First-principles data

RPBE run on single Cu adatom on Pt-substituted Co(0001) (Pt in 1/4 of the top layer) (remark: the added element's arrangement is assumed) finished: shortest adatom–Co bond length at the saddle point of the hop with the lowest activation energy = 2.37 Å, adatom z coordinate at the saddle point of the easiest hop, with the clean surface's topmost atom at z = 0 = 1.93 Å, net Bader charge at the saddle point of the lowest-energy hopping path = 0.15 e, magnitude of the Hirshfeld atomic spin population N↑ − N↓ of the adatom at the easiest hop's saddle point = 0.06 μ_B